Within r2SCAN+rVV10, LiScAl2 [Fm-3m] is found to have a volume per atom of 17.6 Å3/atom.
ScTiTaWC4 [No. 160] was studied in DFT-PBEsol, where its volume per atom equals 10.7 Å3/atom.
Within DFT (r2SCAN), Ti2NbWC4 [Cmmm] is found to have a volume per atom of 10.4 Å3/atom.
Within DFT (r2SCAN), BePdO3 [No. 167] is found to have a volume per atom of 9.2 Å3/atom.
Within r2SCAN+U, Zn2FeWO6 [No. 1] is found to have a volume per atom of 10.9 Å3/atom.
Within DFT (r2SCAN), Li4C4Bi [No. 166] is found to have a volume per atom of 15.0 Å3/atom.
TiMo8 [No. 139] was studied in DFT (r2SCAN), where its volume per atom equals 15.6 Å3/atom.
Sr2GaIrAsO3 [No. 129] was studied in DFT (r2SCAN), where its volume per atom equals 15.5 Å3/atom.